At the r2SCAN meta-GGA level, the ordered NiGe0.75Si0.25 (100) surface (P2_1/m) (terminated by half a layer of Ni, with Ni beneath) shows a surface formation energy of 1.92 J m-2.

At the r2SCAN meta-GGA level, the barium hexafluorostannate (14-50) surface (R-3) (terminated by F (out of BaSnF2), with half a layer of F, half a layer of F, BaSnF (out of BaSnF2) and 2 F beneath) shows a surface formation energy of 0.34 J m-2.